| compound | space group | system | functional | remark | result |
|---|---|---|---|---|---|
| SrLa2Al3O9(201) surface | P4/mmm | - | r²SCAN | - | surface energy 1.30 J/m^2 |
| La2CoHfO6 | P2_1/c | - | r2SCAN+U | without LO-TO splitting | highest phonon wavenumber at q = 0 (without LO–TO splitting) 692 cm^-1 |
| Mn2FeB2 | P4/mbm | - | r²SCAN | - | net spin moment 1.31 μB/atom |
| M'-dysprosium tantalate | - | - | r²SCAN | - | E_form -3.59 eV per atom |
| Tl2Mg24Te13Se13 | R3 | (10-14) surface | r²SCAN | - | surface energy 0.45 J/m^2 |
| Si15C17(110) surface | P-42m | - | r²SCAN | - | surface energy 3.14 J/m^2 |
| Hf2ZrNi2 | C2/m | - | r²SCAN | - | shear modulus 41 GPa; E 112 GPa |
| Sr2ZrTiN4(001) surface | P4/nmm | - | r²SCAN | - | surface energy 0.82 J/m^2 |